According to HSE06 hybrid DFT, substitutional zirconium on the silicon site in alpha-quartz SiO2 (total magnetic moment 0 μB for q = 0 and 1 μB for q = -1) (remark: the same atoms are lower as another defect) has a configuration-coordinate difference ΔQ between the q = 0 and q = -1 equilibrium geometries of 4.61 amu^½ Å and a largest atomic displacement between the 0 and -1 charge states of 0.52 Å.

At the r2SCAN meta-GGA level, a vacant gallium site in monoclinic Ga2O3 (4-fold O-coordinated Ga site, mean distance 1.84 Å, total magnetic moment 2 μB for q = -1 and 1 μB for q = -2, metastable configuration for q = -2) (remark: one charge is never the lowest (negative U)) shows a configuration-coordinate difference ΔQ between the q = -1 and q = -2 equilibrium geometries of 2.37 amu^½ Å and a largest atomic displacement between the -1 and -2 charge states of 0.18 Å.

At the HISS level, substitutional arsenic on the oxygen site in monoclinic HfO2 in P21/c, no. 14 (O site in a shell of 3 Hf, mean radius 2.08 Å, charge states 0 and -1 with net moments of 1 μB and 0 μB respectively) (remark: one charge is never the lowest (negative U)) shows a configuration-coordinate difference ΔQ between the q = 0 and q = -1 equilibrium geometries of 2.41 amu^½ Å and a largest atomic displacement between the 0 and -1 charge states of 0.15 Å.

According to DD-r²SCAN, the complex formed by a vacant silicon site and substitutional gallium on the silicon site in zincblende SiGe in F-43m, no. 216 (ordered alloy, total magnetic moment 0 μB for q = +1 and 1 μB for q = 0) (remark: the same atoms are lower as another defect) has a configuration-coordinate difference ΔQ between the q = +1 and q = 0 equilibrium geometries of 5.66 amu^½ Å and a largest atomic displacement between the +1 and 0 charge states of 0.50 Å.

At the r2SCAN meta-GGA level, interstitial Pt in 4H-SiC in P63mc (net spin 0 μB at charge 0 and 1 μB at charge -1) shows a configuration-coordinate difference ΔQ between the q = 0 and q = -1 equilibrium geometries of 2.81 amu^½ Å and a largest atomic displacement between the 0 and -1 charge states of 0.31 Å.

According to r2SCAN meta-GGA, a substitutional iron dopant in α-Ge (total magnetic moment 5 μB for q = -1 and 4 μB for q = -2) (remark: one charge would lose its carrier to a band) has a configuration-coordinate difference ΔQ between the q = -1 and q = -2 equilibrium geometries of 1.08 amu^½ Å and a largest atomic displacement between the -1 and -2 charge states of 0.04 Å.

At the HSE06 hybrid DFT level, interstitial H near the a-Al2O3/a-In3GaZn2O8 interface (2.5 Å from interface 1 in a-In3GaZn2O8, bonded to 1 O for q = +1 and to 1 O for q = -1) (remark: one site in one model; one charge is only metastable; the glass itself may hold the carrier; the H stays a proton, with its electrons on the stack's own atoms; this method missed its lab check; includes rebonding) shows a configuration-coordinate difference ΔQ between the +1 and -1 charge states of 14.1 amu^½ Å.

At the HSE06 hybrid DFT level, a near-interface Ge DB (three O back bonds) in nitrided GeO2 on Ge(001) (z = 5.1 Å into amorphous GeO2, with z = 0 at interface 1) (remark: one site in one model; this method missed its lab check) shows a configuration-coordinate difference ΔQ between the 0 and -1 charge states of 5.1 amu^½ Å.

At the HSE06 hybrid DFT level, a nitrogen–gallium divacancy in wurtzite GaN in P63mc, no. 186 (total magnetic moment 2 μB for q = +2 and 1 μB for q = +1) shows a configuration-coordinate difference ΔQ between the q = +2 and q = +1 equilibrium geometries of 1.79 amu^½ Å and a largest atomic displacement between the +2 and +1 charge states of 0.14 Å.

At the HSE06 hybrid DFT level, interstitial O near the interface of amorphous SiO2 on amorphous InGaZnO4 (1.6 Å into the amorphous SiO2 from interface 2, bonded to 2 O at charge +2, bonded to 2 Si at charge -2) (remark: one site in one model; a metastable level; the defect moves or rebonds away from this site; not converged with the cell's size; this method missed its lab check; includes rebonding) shows a configuration-coordinate difference ΔQ between the 0 and -1 charge states of 20.0 amu^½ Å.

At the HSE06 hybrid DFT level, interstitial H near the interface of SiO2 on Si0.75Ge0.25(001) strained to Si (2.0 Å inside a-SiO2 from interface 2, coordinated by 1 O (q = +1) or 1 H (q = -1)) (remark: one site in one model; the defect moves or rebonds away from this site; its depth differs with its charge; this method missed its lab check; includes rebonding) shows a configuration-coordinate difference ΔQ between the +1 and -1 charge states of 5.2 amu^½ Å.

At the HSE06 hybrid DFT level, an O vacancy near the interface of SiO2 deposited on the polar faces of GaN (0.7 Å inside the a-SiO2 layer, measured from interface 1 with the Ga-face (0001) of GaN, site bonded to 2 Ga atoms and 1 Si atoms) (remark: one site in one model; this method missed its lab check; includes rebonding) shows a configuration-coordinate difference ΔQ between the +2 and 0 charge states of 10.4 amu^½ Å.